DFT results

According to GGA-PBEsol, CuGa$_7$ intermetallic [Fm-3m] has a theoretical density of 6.953 g/cc, a mean NN distance of 2.856 angstrom, a unit-cell edge length a of 8.077 angstrom and an avg. NN distance at the Cu site (12 neighbors) of 2.856 angstrom.

According to r²SCAN, Y2Sc [Cmcm] has a theoretical density of 4.054 g/cc, a mean NN distance of 3.415 angstrom, a unit-cell edge length a of 10.72 angstrom, a cell length b of 6.170 angstrom, a length of lattice vector c of 5.518 angstrom and an avg. NN distance at the Y site (12 neighbors) of 3.513 angstrom.

At the r²SCAN level, MoTaAlC (molybdenum tantalum aluminum carbide) [P6$_3$mc] shows a theoretical density of 9.528 g/cc, a mean NN distance of 2.292 angstrom, a unit-cell edge length a of 3.056 angstrom, a length of lattice vector c of 13.62 angstrom and an avg. NN distance at the Mo site (3 neighbors) of 2.117 angstrom.

According to r²SCAN, TiNbGeC [P-6m2] has a theoretical density of 6.789 g/cc, a mean NN distance of 2.298 angstrom, a unit-cell edge length a of 3.133 angstrom, a length of lattice vector c of 12.97 angstrom and an avg. NN distance at the Ge site (12 neighbors) of 2.935 angstrom.

According to r²SCAN, Sc$_6$Sb$_2$PS$_3$ [C2/m] has a theoretical density of 4.336 g/cc, a mean NN distance of 2.664 angstrom, a unit-cell edge length a of 6.715 angstrom, a cell length b of 11.60 angstrom, a length of lattice vector c of 6.683 angstrom and a β (conventional cell) of 109.6 °.

According to r²SCAN+D3(BJ), TaNbO$_2$Br$_4$I$_2$ [Cm] has a theoretical density of 5.209 g/cc, a mean NN distance of 2.328 angstrom, a unit-cell edge length a of 14.04 angstrom, a cell length b of 3.834 angstrom, a length of lattice vector c of 12.09 angstrom and a β (conventional cell) of 120.5 °.

According to r²SCAN, BaCaCdS$_3$ (barium calcium cadmium sulfide) [Cmcm] has a theoretical density of 4.099 g/cc, a mean NN distance of 2.685 angstrom, a unit-cell edge length a of 4.216 angstrom, a cell length b of 13.94 angstrom, a length of lattice vector c of 10.64 angstrom and a mean bond length at the Cd site for 4-fold coordination of 2.527 angstrom.

According to r²SCAN, MgVFe$_4$ intermetallic [F-43m] (remark: doubtful) has a theoretical density of 6.175 g/cc, a mean NN distance of 2.550 angstrom, a unit-cell edge length a of 6.849 angstrom and an avg. NN distance at the V site (16 neighbors) of 2.872 angstrom.

At the GGA-PBEsol level, NaKTe [P-62m] shows a theoretical density of 2.941 g/cc, a mean NN distance of 3.382 angstrom, a unit-cell edge length a of 8.732 angstrom, a length of lattice vector c of 4.866 angstrom and an avg. NN distance at the K site (12 neighbors) of 3.707 angstrom.

According to r²SCAN+rVV10, Al$_4$Si$_4$TeS$_3$ [Pm] has a theoretical density of 2.659 g/cc, a mean NN distance of 2.359 angstrom, a unit-cell edge length a of 6.518 angstrom, a cell length b of 3.780 angstrom, a length of lattice vector c of 11.46 angstrom and a β (conventional cell) of 100.9 °.

According to r²SCAN, TaRu$_3$ intermetallic [I4/mmm] has a theoretical density of 13.81 g/cc, a mean NN distance of 2.731 angstrom, a unit-cell edge length a of 3.862 angstrom, a length of lattice vector c of 7.808 angstrom and an avg. NN distance at the Ta site (12 neighbors) of 2.741 angstrom.

At the r²SCAN level, MgS$_2$ (magnesium sulfide) [Pa-3] (ε$_{biax}$ = -2% in the (001) plane) shows a theoretical density of 2.666 g/cc, a mean NN distance of 2.233 angstrom, a minimum first-shell coordination distance d$_{min}$ of Mg of 2.542 angstrom, a largest Mg–ligand distance in the first coordination shell of 2.607 angstrom and a lattice strain perpendicular to the (001) planes of 1.274 %.

At the r²SCAN level, MgZn$_5$S$_5$Se [P3m1] shows a theoretical density of 3.969 g/cc, a mean NN distance of 2.350 angstrom, a unit-cell edge length a of 3.873 angstrom, a length of lattice vector c of 19.02 angstrom and an avg. NN distance at the Mg site (4 neighbors) of 2.414 angstrom.

At the r²SCAN level, K2Ag2ZrSe4 [C2/m] shows a theoretical density of 5.052 g/cc, a mean NN distance of 2.797 angstrom, a unit-cell edge length a of 15.31 angstrom, a cell length b of 4.086 angstrom, a length of lattice vector c of 7.883 angstrom and a β (conventional cell) of 110.9 °.

At the r²SCAN level, CuGaSn [P4/nmm] shows a theoretical density of 7.334 g/cc, a mean NN distance of 2.616 angstrom, a unit-cell edge length a of 4.352 angstrom, a length of lattice vector c of 6.024 angstrom and an avg. NN distance at the Sn site (4 neighbors) of 2.754 angstrom.

At the r²SCAN level, Y$_4$ZnGe$_3$ (yttrium zinc germanide) [P4/mmm] shows a theoretical density of 5.893 g/cc, a mean NN distance of 3.094 angstrom, a unit-cell edge length a of 4.804 angstrom, a length of lattice vector c of 7.801 angstrom and an avg. NN distance at the Ge site (8 neighbors) of 3.094 angstrom.

According to GGA-PBEsol, BiZnAsO [R-3m] has a theoretical density of 8.257 g/cc, a mean NN distance of 2.387 angstrom, a unit-cell edge length a of 4.028 angstrom, a length of lattice vector c of 31.36 angstrom and an avg. NN distance at the Bi site (4 neighbors) of 2.386 angstrom.

At the r²SCAN level, La$_4$NiIn$_3$ intermetallic [Pmm2] shows a theoretical density of 6.553 g/cc, a mean NN distance of 2.938 angstrom, a unit-cell edge length a of 4.622 angstrom, a cell length b of 4.715 angstrom, a length of lattice vector c of 11.15 angstrom and an avg. NN distance at the In site (2 neighbors) of 2.847 angstrom.

At the r²SCAN level, MgPbCdCuTe$_4$ [P2/m] shows a theoretical density of 6.642 g/cc, a mean NN distance of 2.830 angstrom, a unit-cell edge length a of 7.645 angstrom, a cell length b of 4.151 angstrom, a length of lattice vector c of 7.772 angstrom and a β (conventional cell) of 111.5 °.

At the r²SCAN level, NaLiCdTiO$_4$ [I-4] shows a theoretical density of 3.962 g/cc, a mean NN distance of 1.951 angstrom, a unit-cell edge length a of 5.009 angstrom, a length of lattice vector c of 8.494 angstrom, a mean bond length at the Na site for 4-fold coordination of 2.297 angstrom and a mean bond length at the Li site for 4-fold coordination of 2.002 angstrom.

At the r²SCAN level, SrAs$_2$SeS$_3$ [P1] shows a theoretical density of 3.518 g/cc, a mean NN distance of 2.349 angstrom, a unit-cell edge length a of 5.730 angstrom, a cell length b of 5.959 angstrom, a length of lattice vector c of 6.223 angstrom and an average nearest-neighbor distance for sulfur atoms of 2.214 angstrom.

According to r²SCAN, AlIn$_2$GaO$_6$ (aluminum indium gallium oxide) [P-6m2] has a theoretical density of 6.267 g/cc, a mean NN distance of 1.960 angstrom, a unit-cell edge length a of 3.287 angstrom, a length of lattice vector c of 11.96 angstrom and an avg. NN distance at the Al site (5 neighbors) of 1.887 angstrom.

According to GGA-PBEsol, NbWRu6Si4 [I4/mmm] has a theoretical density of 10.48 g/cc, a mean NN distance of 2.521 angstrom, a unit-cell edge length a of 4.078 angstrom, a length of lattice vector c of 18.98 angstrom, a mean bond length at the W site for 12-fold coordination of 2.803 angstrom and a mean bond length at the Nb site for 12-fold coordination of 2.803 angstrom.

According to r²SCAN, NiPt$_3$Al$_8$ intermetallic [Pm-3m] has a theoretical density of 7.175 g/cc, a mean NN distance of 2.478 angstrom, a unit-cell edge length a of 5.838 angstrom and an avg. NN distance at the Ni site (8 neighbors) of 2.452 angstrom.

At the HSE06 level, BaCaBeN$_2$ (barium calcium beryllium nitride) [Cmcm] shows a theoretical density of 4.059 g/cc, a mean NN distance of 1.924 angstrom, a unit-cell edge length a of 5.554 angstrom, a cell length b of 11.91 angstrom, a length of lattice vector c of 5.303 angstrom and a mean bond length at the Ba site for 5-fold coordination of 2.761 angstrom.

At the r²SCAN level, KLiCdO$_2$ (potassium lithium cadmium oxide) [P3m1] shows a theoretical density of 4.333 g/cc, a mean NN distance of 2.240 angstrom, a unit-cell edge length a of 3.496 angstrom, a length of lattice vector c of 6.897 angstrom and an avg. NN distance at the K site (9 neighbors) of 2.825 angstrom.

At the r²SCAN level, sphalerite (ZnS) (-2% [001] uniaxial strain) shows a theoretical density of 4.156 g/cc, a mean NN distance of 2.330 angstrom, a minimum first-shell coordination distance d$_{min}$ of S of 2.330 angstrom, a largest S–ligand distance in the first coordination shell of 2.330 angstrom and a mean strain normal to the load axis of 0.762 %. Experimentally, unstrained ZnS (β, F-43m) has a density of 4.09 g/cm³ (300 K).

At the r²SCAN level, Rb$_4$AlGa$_3$Si$_2$Ge$_2$ [Imm2] shows a theoretical density of 3.611 g/cc, a mean NN distance of 2.880 angstrom, a unit-cell edge length a of 4.230 angstrom, a cell length b of 23.15 angstrom, a length of lattice vector c of 7.320 angstrom and a mean bond length at the Ga site for 3-fold coordination of 2.437 angstrom.

According to HSE06, CaCO$_3$ [Imm2] has a theoretical density of 2.755 g/cc, a mean NN distance of 1.492 angstrom, a unit-cell edge length a of 3.601 angstrom, a cell length b of 6.671 angstrom, a length of lattice vector c of 5.022 angstrom and an avg. NN distance at the Ca site (10 neighbors) of 2.584 angstrom. In experiments on CaCO3 (calcite, R-3c), the density is 2.71 g/cm³ (at STP).

According to HSE06, Sr$_2$Ca$_2$SiGeO$_8$ [C2] has a theoretical density of 3.967 g/cc, a mean NN distance of 1.899 angstrom, a unit-cell edge length a of 6.343 angstrom, a cell length b of 10.12 angstrom, a length of lattice vector c of 7.058 angstrom and a β (conventional cell) of 116.5 °.

According to r²SCAN, HgBe$_4$S$_2$Te$_3$ [R3m] has a theoretical density of 5.304 g/cc, a mean NN distance of 2.295 angstrom, a unit-cell edge length a of 3.893 angstrom, a length of lattice vector c of 48.91 angstrom and an avg. NN distance at the Be site (4 neighbors) of 2.342 angstrom.

At the HSE06 level, Cu2MnSiSe2Te2 [Fmm2] shows a theoretical density of 5.219 g/cc, a mean NN distance of 2.437 angstrom, a unit-cell edge length a of 8.302 angstrom, a cell length b of 8.392 angstrom, a length of lattice vector c of 11.38 angstrom and an avg. NN distance at the Mn site (4 neighbors) of 2.684 angstrom.